Computed values

ordered Ba0.5Ca0.5Sr2InO (No. 139) / GGA-PBEsol / transverse acoustic velocity v_T in polycrystalline form 2.214 km s⁻¹ / Debye temperature from elastic constants 244.2 K
AgIn2Ga3S4Se4 (No. 3) / GGA-PBEsol / transverse acoustic velocity v_T in polycrystalline form 1.889 km s⁻¹ / Debye temperature from elastic constants 217.5 K